Simulation summary

- zinc-blende aluminum monophosphide(110) slab, 5.8-Å-thick slab: r2SCAN computed Eg^dir 0.819 eV; vs measured: bulk AlP (F-43m): smallest direct gap = 3.6 eV (298 K)